crystal  symmetry  system  theory  remark  result
WPt2  Immm  +3% biaxial strain in the (001) plane  HSE12  without LO-TO splitting  top optical phonon 196 cm-1
BeZnTe2  Pmn21  -  r²SCAN+SOC  -  volume 25.5 Å³/atom
BaSrIn  F-43m  -  HSE06  -  volume 48.2 Å³/atom
BaSiO3  R-3m  -3% uniaxial strain along [1-100]  r²SCAN  without LO-TO splitting  top optical phonon 812 cm-1
Ti2CuGe  P4/mmm  +1% biaxial strain in the (001) plane, other dimensions held  r²SCAN+rVV10+SOC  -  density of states within about 0.2 eV of the Fermi level 0.930 states/eV per atom; mean Fermi velocity 2.637 10⁵ m/s; energy relative to the unstrained cell 2.659 meV/atom; mean in-plane stress, positive in tension 2.784 GPa
LaGaSeS  Pm  -  MACE-MPA-0 (machine-learned potential)  -  shear modulus (Hill average) 28.08 GPa; Young's modulus (Hill average) 71.24 GPa; Poisson's ratio (Hill average) 0.269; longitudinal speed of sound in a polycrystal 4.023 km/s; transverse speed of sound in a polycrystal 2.263 km/s; elastic Debye temperature 259.1 K
BeMg3O4  I-42m  -  MACE-MPA-0 (machine-learned potential)  without LO-TO splitting  top optical phonon 611 cm-1
Sc2Al2GeO8  C2/m  -  PBEsol  -  energy of formation -2.88 eV/atom